Tl5CuY (space group P4/mmm, no. 123) by LAK (remark: doubtful: it includes the strain energy of another functional's geometry) → ΔHf 0.15 eV/atom